Relaxed structures from a DFT study of W at the Σ13 (431)[-111] symmetric tilt grain boundary in fcc Cu

They can include metastable forms and reference structures, such as a clean host or a free molecule. Learned potentials proposed many of the starting structures, and made any amorphous part.

A periodic cell (Cu203W), relaxed in r2SCAN with the first 30 atoms held:
204
Lattice="8.2576 5.2632 0 -2.0644 10.5264 0 0 0 24.3957" pbc="T T T"
Cu -0.011 1.46 0
Cu 4.099 2.841 0
Cu 1.796 4.2 0
Cu 4.048 5.269 0
Cu 2.053 6.723 0
Cu -0.03 8.105 0
Cu 6.164 8.105 0
Cu 3.86 9.463 0
Cu -0.081 10.531 0
Cu 6.112 10.532 0
Cu 4.118 11.986 0
Cu 5.925 14.727 0
Cu 0.014 5.767 1.167
Cu 6.208 5.767 1.167
Cu 2.079 11.029 1.167
Cu 2.089 2.034 1.319
Cu 4.154 7.297 1.319
Cu 6.218 12.56 1.319
Cu -0.046 3.351 1.593
Cu 2.018 8.614 1.593
Cu 4.084 13.877 1.593
Cu -0.046 3.351 22.803
Cu 2.018 8.614 22.803
Cu 4.084 13.877 22.803
Cu 2.089 2.034 23.076
Cu 4.154 7.297 23.076
Cu 6.218 12.56 23.076
Cu 0.014 5.767 23.229
Cu 6.208 5.767 23.229
Cu 2.079 11.029 23.229
Cu 4.127 4.691 2.207
Cu 0.004 9.964 2.21
Cu 6.198 9.959 2.209
Cu 0.054 0.897 2.389
Cu 2.118 6.159 2.389
Cu 4.183 11.423 2.388
Cu 0.017 7.599 2.747
Cu 6.211 7.596 2.752
Cu 2.081 12.858 2.757
Cu 2.034 3.752 3.072
Cu 4.1 9.017 3.067
Cu 6.164 14.28 3.066
Cu 0.022 5.144 3.512
Cu 6.211 5.138 3.51
Cu 2.089 10.408 3.509
Cu 2.092 1.333 3.801
Cu 4.156 6.588 3.795
Cu 6.22 11.857 3.798
Cu 0.009 2.724 4.134
Cu 2.073 7.987 4.13
Cu 4.138 13.245 4.134
Cu 4.127 4.125 4.565
Cu -0.003 9.394 4.556
Cu 6.189 9.388 4.559
Cu 0.017 0.298 4.851
Cu 2.089 5.559 4.859
Cu 4.155 10.826 4.86
Cu 0.023 6.978 5.202
Cu 6.216 6.972 5.208
Cu 2.088 12.24 5.218
Cu 2.069 3.125 5.57
Cu 4.132 8.381 5.555
Cu 6.197 13.656 5.554
Cu 0.012 4.532 5.929
Cu 6.201 4.528 5.929
Cu 2.083 9.803 5.922
Cu 6.216 11.236 6.247
Cu 4.147 5.962 6.259
Cu 0.009 11.234 6.252
Cu 0.023 2.109 6.622
Cu 2.093 7.379 6.613
Cu 4.156 12.635 6.646
Cu 4.128 3.526 6.991
Cu 0.013 8.801 6.962
Cu 6.199 8.783 6.97
Cu 2.071 4.946 7.329
Cu 4.138 10.189 7.33
Cu 6.187 15.474 7.317
Cu 0.048 6.387 7.617
Cu 6.218 6.381 7.629
Cu 2.087 11.633 7.642
Cu 4.142 7.761 8.047
Cu 6.233 13.051 8.041
Cu 2.08 2.509 8.058
Cu 0.007 3.902 8.372
Cu 2.044 9.161 8.372
Cu 4.115 14.458 8.389
Cu 4.121 5.363 8.693
Cu -0.039 10.625 8.675
Cu 6.234 10.609 8.65
Cu 0.028 1.507 9.132
Cu 2.121 6.764 9.137
W 4.194 12.014 9.239
Cu 0.008 8.192 9.435
Cu 6.176 8.182 9.447
Cu 4.101 2.917 9.479
Cu 2.002 4.353 9.787
Cu 4.038 9.535 9.799
Cu 6.14 14.883 9.785
Cu 0.007 5.824 9.965
Cu 6.189 5.825 9.996
Cu 1.998 11.026 9.993
Cu 2.083 1.912 10.617
Cu 4.165 7.161 10.664
Cu 6.308 12.5 10.685
Cu -0.046 3.279 10.86
Cu 2.004 8.483 10.908
Cu 4.087 13.883 10.925
Cu 4.061 4.772 11.049
Cu -0.074 10.016 11.045
Cu 6.111 10.077 10.998
Cu 4.325 11.638 12.044
Cu 0.222 1.119 12.178
Cu 2.019 3.842 12.191
Cu -0.006 5.313 12.189
Cu 6.186 5.38 12.245
Cu 6.202 7.782 12.174
Cu 4.085 9.114 12.21
Cu 2.078 10.552 12.215
Cu 2.057 12.981 12.209
Cu 6.148 14.418 12.228
Cu 2.277 6.348 12.27
Cu 0.016 7.741 12.275
Cu 4.066 4.78 13.384
Cu -0.061 10.067 13.381
Cu 6.116 10.066 13.355
Cu -0.061 3.275 13.515
Cu 4.065 13.8 13.524
Cu 2.026 8.537 13.553
Cu 2.083 1.948 13.78
Cu 4.169 7.201 13.774
Cu 6.199 12.469 13.769
Cu -0.034 5.845 14.408
Cu 2.031 11.102 14.429
Cu 6.159 5.828 14.465
Cu 1.979 4.379 14.596
Cu 4.053 9.645 14.613
Cu 6.113 14.899 14.618
Cu 6.158 8.209 14.942
Cu 4.088 2.939 14.958
Cu -0.039 8.21 14.959
Cu 0.013 1.53 15.26
Cu 2.077 6.781 15.262
Cu 4.141 12.052 15.262
Cu 4.08 5.39 15.729
Cu -0.044 10.66 15.726
Cu 6.155 10.657 15.709
Cu -0.044 3.944 16.006
Cu 6.147 3.931 16.023
Cu 2.021 9.202 16.02
Cu 2.04 2.548 16.341
Cu 4.106 7.807 16.338
Cu 6.17 13.067 16.341
Cu -0.005 6.404 16.764
Cu 6.186 6.409 16.784
Cu 2.059 11.667 16.774
Cu 2.029 4.968 17.07
Cu 4.099 10.234 17.07
Cu 6.158 15.498 17.071
Cu 4.096 3.55 17.419
Cu -0.034 8.815 17.417
Cu 6.162 8.818 17.408
Cu -0.006 2.141 17.771
Cu 2.058 7.399 17.769
Cu 4.122 12.663 17.776
Cu 4.115 5.994 18.144
Cu -0.012 11.259 18.142
Cu 6.182 11.258 18.134
Cu -0.019 4.555 18.464
Cu 6.173 4.554 18.471
Cu 2.046 9.816 18.467
Cu 2.041 3.147 18.833
Cu 4.107 8.41 18.832
Cu 6.167 13.674 18.832
Cu 0 6.997 19.184
Cu 6.193 7 19.19
Cu 2.064 12.259 19.191
Cu 0.002 0.318 19.536
Cu 2.065 5.579 19.535
Cu 4.131 10.843 19.537
Cu 4.105 4.145 19.837
Cu -0.024 9.408 19.834
Cu 6.171 9.409 19.831
Cu -0.007 2.739 20.262
Cu 2.056 8 20.26
Cu 4.12 13.265 20.266
Cu 2.076 1.344 20.597
Cu 4.14 6.608 20.598
Cu 6.205 11.871 20.592
Cu 0.011 5.157 20.883
Cu 6.204 5.157 20.884
Cu 2.075 10.417 20.883
Cu 2.024 3.764 21.33
Cu 4.089 9.027 21.329
Cu 6.154 14.291 21.329
Cu 0.006 7.604 21.644
Cu 6.201 7.605 21.645
Cu 2.071 12.868 21.648
Cu 0.048 0.905 22.006
Cu 2.112 6.17 22.005
Cu 4.176 11.431 22.008
Cu 4.127 4.706 22.185
Cu -0.001 9.968 22.185
Cu 6.193 9.97 22.182

A periodic cell (Cu203W), relaxed in r2SCAN with the first 30 atoms held:
204
Lattice="8.2576 5.2632 0 -2.0644 10.5264 0 0 0 24.3957" pbc="T T T"
Cu -0.011 1.46 0
Cu 4.099 2.841 0
Cu 1.796 4.2 0
Cu 4.048 5.269 0
Cu 2.053 6.723 0
Cu -0.03 8.105 0
Cu 6.164 8.105 0
Cu 3.86 9.463 0
Cu -0.081 10.531 0
Cu 6.112 10.532 0
Cu 4.118 11.986 0
Cu 5.925 14.727 0
Cu 0.014 5.767 1.167
Cu 6.208 5.767 1.167
Cu 2.079 11.029 1.167
Cu 2.089 2.034 1.319
Cu 4.154 7.297 1.319
Cu 6.218 12.56 1.319
Cu -0.046 3.351 1.593
Cu 2.018 8.614 1.593
Cu 4.084 13.877 1.593
Cu -0.046 3.351 22.803
Cu 2.018 8.614 22.803
Cu 4.084 13.877 22.803
Cu 2.089 2.034 23.076
Cu 4.154 7.297 23.076
Cu 6.218 12.56 23.076
Cu 0.014 5.767 23.229
Cu 6.208 5.767 23.229
Cu 2.079 11.029 23.229
Cu 4.128 4.692 2.206
Cu -0.003 9.956 2.208
Cu 6.193 9.962 2.211
Cu 0.052 0.895 2.388
Cu 2.114 6.16 2.387
Cu 4.181 11.421 2.387
Cu 6.206 7.597 2.749
Cu 2.075 12.857 2.749
Cu 0.013 7.594 2.755
Cu 2.03 3.753 3.069
Cu 4.094 9.012 3.072
Cu 6.16 14.277 3.073
Cu 0.017 5.145 3.513
Cu 6.212 5.147 3.502
Cu 2.08 10.401 3.508
Cu 2.082 1.327 3.796
Cu 4.147 6.587 3.794
Cu 6.213 11.855 3.804
Cu 0.001 2.722 4.128
Cu 2.066 7.982 4.136
Cu 4.13 13.25 4.123
Cu 4.117 4.127 4.556
Cu -0.009 9.388 4.562
Cu 6.182 9.388 4.562
Cu 0.013 0.296 4.858
Cu 2.079 5.561 4.861
Cu 4.141 10.819 4.853
Cu 0.013 6.976 5.214
Cu 6.202 6.975 5.202
Cu 2.074 12.235 5.199
Cu 2.054 3.123 5.555
Cu 4.122 8.377 5.559
Cu 6.189 13.651 5.567
Cu -0.002 4.532 5.93
Cu 6.193 4.534 5.911
Cu 2.062 9.788 5.931
Cu 4.137 5.968 6.259
Cu 0.003 11.229 6.254
Cu 6.197 11.226 6.261
Cu 0.003 2.111 6.609
Cu 2.081 7.372 6.629
Cu 4.143 12.634 6.593
Cu 4.112 3.523 6.962
Cu -0.008 8.785 6.989
Cu 6.183 8.783 6.983
Cu 2.052 4.937 7.325
Cu 4.118 10.184 7.31
Cu 6.186 15.471 7.326
Cu 0.02 6.374 7.63
Cu 6.212 6.374 7.626
Cu 2.08 11.635 7.611
Cu 2.045 2.51 8.03
Cu 4.133 7.769 8.062
Cu 6.202 13.036 8.055
Cu 4.111 14.425 8.346
Cu -0.024 3.902 8.383
Cu 2.047 9.171 8.393
Cu 4.109 5.357 8.675
Cu -0.004 10.631 8.676
Cu 6.185 10.619 8.682
Cu 0.033 1.491 9.126
Cu 2.106 6.75 9.134
Cu 4.171 11.991 9.07
Cu 4.09 2.907 9.407
Cu 6.18 8.166 9.449
Cu -0.004 8.169 9.454
Cu 2.007 4.329 9.786
Cu 4.078 9.595 9.789
Cu 6.167 14.865 9.787
Cu 0.011 5.795 9.974
Cu 6.191 5.77 9.97
Cu 2.072 11.081 9.976
Cu 2.103 1.907 10.598
Cu 4.189 7.164 10.63
Cu 6.252 12.41 10.655
Cu -0.035 3.24 10.873
Cu 2.046 8.479 10.882
W 4.08 13.747 10.902
Cu 4.056 4.76 11.038
Cu -0.007 10.02 11.031
Cu 6.156 10.018 11.035
Cu 0.283 1.102 12.232
Cu 2.044 3.8 12.204
Cu 0.059 5.279 12.194
Cu 6.242 5.358 12.229
Cu 2.308 6.333 12.233
Cu 0.029 7.712 12.222
Cu 6.229 7.751 12.223
Cu 4.132 9.077 12.199
Cu 2.136 10.521 12.19
Cu 6.211 14.384 12.213
Cu 2.053 12.942 12.286
Cu 4.363 11.594 12.383
Cu 4.093 4.774 13.379
Cu 0.004 10.052 13.376
Cu 6.182 10.051 13.379
Cu -0.028 3.258 13.538
Cu 2.047 8.51 13.526
Cu 4.108 13.822 13.559
Cu 2.086 1.928 13.844
Cu 4.183 7.184 13.795
Cu 6.254 12.477 13.81
Cu 0.003 5.838 14.414
Cu 2.075 11.109 14.41
Cu 6.194 5.832 14.454
Cu 2.01 4.374 14.606
Cu 4.082 9.643 14.593
Cu 6.161 14.918 14.611
Cu 4.113 2.943 14.98
Cu -0.003 8.205 14.956
Cu 6.182 8.199 14.959
Cu 0.027 1.529 15.301
Cu 2.107 6.781 15.27
Cu 4.17 12.054 15.284
Cu 4.111 5.387 15.729
Cu -0.01 10.655 15.725
Cu 6.177 10.655 15.718
Cu -0.021 3.945 16.017
Cu 6.179 3.939 16.037
Cu 2.052 9.204 16.004
Cu 4.132 7.808 16.342
Cu 6.2 13.073 16.344
Cu 2.062 2.547 16.36
Cu 0.015 6.404 16.767
Cu 6.203 6.402 16.793
Cu 2.079 11.661 16.768
Cu 2.051 4.971 17.073
Cu 4.118 10.231 17.068
Cu 6.184 15.497 17.076
Cu 4.118 3.55 17.428
Cu -0.005 8.816 17.418
Cu 6.182 8.816 17.417
Cu 0.01 2.141 17.786
Cu 2.077 7.402 17.769
Cu 4.139 12.66 17.779
Cu 4.131 5.993 18.147
Cu 0.005 11.257 18.145
Cu 6.199 11.256 18.138
Cu -0.002 4.557 18.47
Cu 6.193 4.553 18.481
Cu 2.065 9.817 18.466
Cu 2.055 3.151 18.84
Cu 4.12 8.41 18.832
Cu 6.186 13.673 18.832
Cu 0.014 6.998 19.186
Cu 6.205 6.999 19.196
Cu 2.076 12.258 19.19
Cu 0.015 0.316 19.541
Cu 2.078 5.582 19.539
Cu 4.144 10.841 19.537
Cu 4.117 4.145 19.84
Cu -0.01 9.408 19.836
Cu 6.181 9.409 19.835
Cu 0.001 2.74 20.269
Cu 2.068 8.002 20.262
Cu 4.13 13.263 20.267
Cu 2.084 1.346 20.598
Cu 4.15 6.611 20.599
Cu 6.215 11.872 20.594
Cu 0.018 5.159 20.884
Cu 6.211 5.158 20.889
Cu 2.083 10.419 20.884
Cu 2.03 3.766 21.333
Cu 4.095 9.029 21.332
Cu 6.16 14.29 21.331
Cu 0.013 7.606 21.646
Cu 2.076 12.869 21.647
Cu 6.205 7.607 21.651
Cu 0.05 0.905 22.008
Cu 2.116 6.17 22.006
Cu 4.18 11.431 22.007
Cu 4.131 4.708 22.185
Cu 0.003 9.971 22.184
Cu 6.197 9.972 22.184

A periodic cell (Cu203W), relaxed in r2SCAN with the first 30 atoms held:
204
Lattice="8.2576 5.2632 0 -2.0644 10.5264 0 0 0 24.3957" pbc="T T T"
Cu -0.011 1.46 0
Cu 4.099 2.841 0
Cu 1.796 4.2 0
Cu 4.048 5.269 0
Cu 2.053 6.723 0
Cu -0.03 8.105 0
Cu 6.164 8.105 0
Cu 3.86 9.463 0
Cu -0.081 10.531 0
Cu 6.112 10.532 0
Cu 4.118 11.986 0
Cu 5.925 14.727 0
Cu 0.014 5.767 1.167
Cu 6.208 5.767 1.167
Cu 2.079 11.029 1.167
Cu 2.089 2.034 1.319
Cu 4.154 7.297 1.319
Cu 6.218 12.56 1.319
Cu -0.046 3.351 1.593
Cu 2.018 8.614 1.593
Cu 4.084 13.877 1.593
Cu -0.046 3.351 22.803
Cu 2.018 8.614 22.803
Cu 4.084 13.877 22.803
Cu 2.089 2.034 23.076
Cu 4.154 7.297 23.076
Cu 6.218 12.56 23.076
Cu 0.014 5.767 23.229
Cu 6.208 5.767 23.229
Cu 2.079 11.029 23.229
Cu 4.134 4.707 2.211
Cu 0.002 9.967 2.21
Cu 6.196 9.967 2.214
Cu 0.051 0.902 2.389
Cu 2.117 6.169 2.391
Cu 4.182 11.427 2.39
Cu 0.014 7.602 2.748
Cu 2.08 12.867 2.749
Cu 6.207 7.602 2.75
Cu 2.033 3.763 3.06
Cu 4.097 9.022 3.075
Cu 6.161 14.284 3.062
Cu 0.022 5.144 3.507
Cu 6.213 5.15 3.509
Cu 2.087 10.416 3.515
Cu 2.089 1.344 3.782
Cu 4.152 6.606 3.801
Cu 6.216 11.863 3.803
Cu 0.008 2.732 4.132
Cu 2.068 7.998 4.14
Cu 4.133 13.257 4.13
Cu 4.115 4.14 4.553
Cu -0.002 9.4 4.553
Cu 6.189 9.396 4.566
Cu 0.013 0.306 4.85
Cu 2.083 5.574 4.859
Cu 4.148 10.831 4.865
Cu 0.018 6.973 5.199
Cu 6.209 6.985 5.208
Cu 2.088 12.256 5.208
Cu 2.064 3.148 5.553
Cu 4.127 8.401 5.571
Cu 6.195 13.665 5.55
Cu 0.005 4.542 5.934
Cu 6.18 4.539 5.92
Cu 2.071 9.817 5.941
Cu 0.008 11.256 6.223
Cu 4.135 5.982 6.257
Cu 6.208 11.246 6.262
Cu 0.014 2.128 6.616
Cu 2.086 7.393 6.624
Cu 4.165 12.662 6.616
Cu 4.126 3.545 6.976
Cu 0 8.774 6.962
Cu 6.191 8.799 6.987
Cu 2.057 4.976 7.325
Cu 4.14 10.22 7.333
Cu 6.163 15.471 7.309
Cu 0.022 6.383 7.636
Cu 6.206 6.381 7.624
Cu 2.119 11.668 7.641
Cu 2.065 2.577 8.039
Cu 4.148 7.781 8.059
Cu 6.205 13.062 8.061
Cu -0.019 3.931 8.393
Cu 2.09 9.17 8.405
Cu 4.105 14.447 8.393
Cu 4.106 5.369 8.682
W 0.005 10.643 8.707
Cu 6.191 10.641 8.687
Cu -0.006 1.531 9.114
Cu 2.105 6.759 9.14
Cu 4.19 12.037 9.125
Cu 4.106 2.929 9.447
Cu 6.168 8.198 9.45
Cu -0.004 8.165 9.466
Cu 2.008 4.358 9.818
Cu 4.092 9.628 9.812
Cu 6.131 14.894 9.83
Cu 0.002 5.801 9.996
Cu 6.175 5.822 9.982
Cu 2.12 11.114 10.056
Cu 2.082 1.906 10.638
Cu 4.175 7.178 10.607
Cu 6.246 12.438 10.613
Cu -0.037 3.215 10.902
Cu 2.045 8.494 10.895
Cu 4.086 13.75 10.882
Cu 4.108 4.759 11.037
Cu 6.181 10.023 11.04
Cu -0.013 9.996 11.114
Cu 4.383 11.579 12.133
Cu 2.068 3.816 12.22
Cu 6.264 5.248 12.197
Cu 0.071 5.259 12.21
Cu 2.329 6.329 12.172
Cu 0.024 7.676 12.229
Cu 6.215 7.676 12.212
Cu 4.135 9.061 12.209
Cu 2.077 12.939 12.206
Cu 6.194 14.318 12.217
Cu 0.258 1.051 12.289
Cu 2.14 10.507 12.257
Cu 4.106 4.747 13.373
Cu -0.016 10.013 13.436
Cu 6.167 10.012 13.374
Cu -0.027 3.236 13.531
Cu 2.029 8.472 13.539
Cu 4.094 13.736 13.515
Cu 2.113 1.914 13.813
Cu 4.161 7.162 13.794
Cu 6.223 12.419 13.794
Cu -0.008 5.808 14.427
Cu 6.188 5.818 14.408
Cu 2.053 11.083 14.457
Cu 2.01 4.359 14.613
Cu 4.066 9.614 14.6
Cu 6.131 14.874 14.602
Cu 4.116 2.922 14.966
Cu -0.024 8.168 14.978
Cu 6.172 8.18 14.958
Cu 0.03 1.495 15.268
Cu 2.091 6.758 15.292
Cu 4.158 12.026 15.284
Cu 4.109 5.372 15.719
Cu 6.166 10.629 15.72
Cu -0.026 10.637 15.754
Cu -0.028 3.913 16.014
Cu 2.036 9.177 16.021
Cu 4.104 14.447 16.006
Cu 2.059 2.53 16.349
Cu 4.121 7.79 16.342
Cu 6.184 13.049 16.346
Cu 0.003 6.376 16.777
Cu 6.2 6.382 16.765
Cu 2.072 11.651 16.789
Cu 2.046 4.95 17.077
Cu 4.108 10.214 17.071
Cu 6.172 15.474 17.071
Cu 4.114 3.538 17.421
Cu -0.02 8.794 17.427
Cu 6.175 8.796 17.418
Cu 0.006 2.117 17.772
Cu 2.068 7.382 17.782
Cu 4.135 12.652 17.779
Cu 4.127 5.98 18.138
Cu 6.19 11.239 18.141
Cu -0.002 11.245 18.155
Cu -0.008 4.534 18.469
Cu 6.187 4.541 18.466
Cu 2.056 9.802 18.472
Cu 2.051 3.134 18.838
Cu 4.114 8.397 18.83
Cu 6.18 13.658 18.836
Cu 0.007 6.98 19.191
Cu 6.202 6.983 19.185
Cu 2.073 12.25 19.197
Cu 0.01 0.303 19.538
Cu 2.074 5.567 19.541
Cu 4.138 10.832 19.537
Cu 4.115 4.137 19.836
Cu -0.016 9.396 19.84
Cu 6.176 9.396 19.835
Cu -0.001 2.725 20.265
Cu 2.063 7.991 20.267
Cu 4.128 13.257 20.267
Cu 2.082 1.337 20.603
Cu 4.147 6.6 20.595
Cu 6.209 11.86 20.596
Cu 0.013 5.145 20.886
Cu 6.21 5.149 20.884
Cu 2.079 10.411 20.887
Cu 2.03 3.759 21.331
Cu 4.093 9.021 21.325
Cu 6.158 14.283 21.33
Cu 0.01 7.598 21.646
Cu 6.204 7.599 21.643
Cu 2.076 12.865 21.649
Cu 0.05 0.897 22.009
Cu 2.115 6.163 22.007
Cu 4.179 11.426 22.008
Cu 4.13 4.703 22.185
Cu -0.001 9.962 22.188
Cu 6.192 9.963 22.186

A slab (Cu203W), relaxed in r2SCAN with the first 30 atoms held:
204
Lattice="8.2576 5.2632 0 -2.0644 10.5264 0 0 0 36.46" pbc="T T F"
Cu -0.029 3.389 15.951
Cu 2.035 8.652 15.951
Cu 4.101 13.914 15.951
Cu 2.105 2.071 16.213
Cu 4.17 7.334 16.213
Cu 6.234 12.597 16.213
Cu 0.033 5.803 16.358
Cu 6.226 5.803 16.358
Cu 2.098 11.066 16.358
Cu -0.005 1.479 17.526
Cu 4.051 5.285 17.508
Cu 2.059 6.742 17.526
Cu -0.078 10.548 17.508
Cu 6.115 10.548 17.508
Cu 4.125 12.004 17.526
Cu 4.105 2.859 17.551
Cu 1.799 4.215 17.596
Cu -0.025 8.122 17.551
Cu 6.169 8.122 17.551
Cu 3.864 9.479 17.596
Cu 5.928 14.742 17.596
Cu 0.005 5.762 18.693
Cu 6.199 5.762 18.693
Cu 2.071 11.025 18.693
Cu 2.086 2.026 18.859
Cu 4.151 7.29 18.859
Cu 6.215 12.553 18.859
Cu -0.052 3.346 19.14
Cu 2.012 8.609 19.14
Cu 4.077 13.871 19.14
Cu 4.17 4.812 6.501
Cu 0.04 10.075 6.499
Cu 6.233 10.075 6.501
Cu 0.014 3.401 6.797
Cu 2.079 8.665 6.797
Cu 4.144 13.928 6.796
Cu 2.069 1.975 7.096
Cu 4.134 7.239 7.097
Cu 6.198 12.502 7.096
Cu 0.015 5.822 7.393
Cu 6.21 5.822 7.393
Cu 2.079 11.085 7.394
Cu 2.07 4.393 7.725
Cu 4.134 9.657 7.725
Cu 6.199 14.92 7.723
Cu 4.126 2.949 8.061
Cu -0.003 8.212 8.06
Cu 6.19 8.212 8.062
Cu -0.001 1.538 8.405
Cu 2.064 6.801 8.404
Cu 4.128 12.064 8.404
Cu 4.125 5.417 8.817
Cu -0.004 10.68 8.816
Cu 6.189 10.68 8.817
Cu 0.012 3.989 9.158
Cu 6.206 3.989 9.157
Cu 2.076 9.251 9.159
Cu 2.073 2.583 9.514
Cu 4.137 7.847 9.515
Cu 6.202 13.11 9.514
Cu 0.024 6.426 9.843
Cu 6.217 6.426 9.844
Cu 2.088 11.689 9.844
Cu 2.081 5.009 10.208
Cu 4.145 10.273 10.209
Cu 6.21 15.536 10.207
Cu 4.14 3.583 10.53
Cu 0.011 8.846 10.53
Cu 6.205 8.846 10.531
Cu 0.019 2.171 10.908
Cu 2.084 7.433 10.909
Cu 4.148 12.697 10.906
Cu 4.154 6.024 11.251
Cu 0.025 11.287 11.25
Cu 6.219 11.288 11.251
Cu 0.021 4.595 11.588
Cu 6.215 4.595 11.588
Cu 2.086 9.858 11.589
Cu 2.074 3.185 11.972
Cu 4.138 8.449 11.973
Cu 6.202 13.712 11.972
Cu 0.031 7.029 12.297
Cu 6.224 7.029 12.297
Cu 2.095 12.292 12.298
Cu 0.039 0.354 12.669
Cu 2.103 5.617 12.67
Cu 4.168 10.881 12.67
Cu 4.14 4.179 12.952
Cu 0.012 9.441 12.953
Cu 6.205 9.442 12.953
Cu 0.018 2.779 13.397
Cu 2.083 8.041 13.399
Cu 4.147 13.305 13.396
Cu 2.107 1.383 13.715
Cu 4.171 6.647 13.715
Cu 6.236 11.91 13.714
Cu 0.046 5.196 14.009
Cu 6.239 5.196 14.009
Cu 2.11 10.459 14.01
Cu 2.053 3.799 14.466
Cu 4.116 9.064 14.469
Cu 6.18 14.326 14.466
Cu 0.03 7.64 14.771
Cu 6.223 7.642 14.771
Cu 2.095 12.904 14.771
Cu 0.075 0.946 15.132
Cu 2.14 6.208 15.133
Cu 4.204 11.474 15.131
Cu 4.162 4.747 15.293
Cu 0.032 10.01 15.293
Cu 6.225 10.012 15.294
Cu 4.115 4.696 19.724
Cu -0.016 9.96 19.725
Cu 6.181 9.96 19.726
Cu 0.04 0.897 19.915
Cu 2.103 6.155 19.916
Cu 4.168 11.42 19.917
Cu 0.004 7.592 20.29
Cu 6.195 7.594 20.29
Cu 2.067 12.858 20.285
Cu 2.02 3.749 20.599
Cu 4.085 9.016 20.599
Cu 6.15 14.281 20.599
Cu 0.004 5.147 21.047
Cu 6.198 5.147 21.043
Cu 2.066 10.408 21.043
Cu 2.072 1.328 21.343
Cu 4.138 6.59 21.337
Cu 6.203 11.856 21.337
Cu -0.01 2.726 21.669
Cu 2.055 7.986 21.667
Cu 4.12 13.251 21.667
Cu 4.106 4.127 22.086
Cu -0.017 9.391 22.087
Cu 6.172 9.393 22.091
Cu 0.005 0.301 22.383
Cu 2.069 5.559 22.382
Cu 4.133 10.828 22.385
Cu 2.062 12.24 22.747
Cu -0.003 6.977 22.762
Cu 6.192 6.978 22.758
Cu 2.048 3.13 23.098
Cu 4.109 8.394 23.091
Cu 6.177 13.66 23.087
Cu -0.01 4.541 23.469
Cu 6.18 4.545 23.458
Cu 2.058 9.804 23.462
Cu 4.121 5.967 23.798
Cu -0.01 11.23 23.805
Cu 6.186 11.232 23.8
Cu -0.009 2.119 24.149
Cu 2.053 7.373 24.142
Cu 4.122 12.653 24.14
Cu 4.114 3.534 24.512
Cu -0.008 8.803 24.513
Cu 6.176 8.798 24.515
Cu 4.117 10.225 24.845
Cu 6.175 15.48 24.846
Cu 2.051 4.951 24.853
Cu -0.009 6.373 25.213
Cu 6.181 6.369 25.206
Cu 2.053 11.634 25.203
Cu 6.189 13.058 25.548
Cu 2.043 2.519 25.568
Cu 4.112 7.783 25.55
Cu -0.021 3.936 25.92
Cu 6.173 3.946 25.911
Cu 2.049 9.185 25.918
Cu 4.099 5.37 26.253
Cu -0.022 10.622 26.272
Cu 6.182 10.63 26.252
Cu -0.015 1.507 26.613
Cu 2.047 6.776 26.62
Cu 4.135 12.057 26.608
Cu 6.179 8.187 26.945
Cu 4.094 2.958 26.958
Cu -0.029 8.2 26.961
Cu 2.027 4.339 27.3
Cu 4.139 9.594 27.283
Cu 6.158 14.865 27.301
Cu -0.041 5.769 27.647
Cu 6.136 5.772 27.643
W 2.057 11.029 27.765
Cu 6.155 12.424 28.049
Cu 2 1.9 28.102
Cu 4.076 7.156 28.059
Cu -0.066 3.304 28.397
Cu 1.996 8.542 28.446
Cu 4.065 13.849 28.389
Cu 4.066 4.768 28.747
Cu 6.16 10.021 28.733
Cu -0.068 10 28.799
Cu -0.058 0.901 29.071
Cu 2.019 6.156 29.077
Cu 4.143 11.489 29.173
Cu -0.076 7.573 29.382
Cu 6.143 7.601 29.366
Cu 2.03 12.909 29.471
Cu 4.099 9.044 29.64
Cu 2.009 3.77 29.684
Cu 6.11 14.262 29.683
Cu -0.025 5.158 29.97
Cu 6.15 5.172 29.968
Cu 2.051 10.439 30.122
